Computed values

crystal & case & theory & remark & Co 2p3/2 binding energy (referenced to the Fermi level, calibrated to one measured line) [eV] \\
\hline
pristine Co(0001) & surface Co atom (bonded to 9 Co, and to Se of the adsorbate; 0.1 Å above the adsorbate-free surface's top heavy atom; one of 3 alike) beside reacted H2Se (split into Se (on Co) and 2 × H (on Co)), 1.19 nm⁻² coverage & r2SCAN ΔSCF on r2SCAN+rVV10 geometries & its lab check passed, but had no case like this; its calibration, in a metal, may not carry over; other products may be lower; about the mean of a spin-split line & 778.29 \\